Computed values

- Sc6PtSe2 (space group #189): PBEsol bulk modulus 88 GPa
- Sr2HfS4 (space group Pbam): PBEsol bulk modulus 57 GPa
- Sc5CO5 (space group #12): MACE-MPA-0 (machine-learned potential) bulk modulus 157 GPa
- CsRbHg3Sn2S8 (space group #1): PBEsol bulk modulus 17 GPa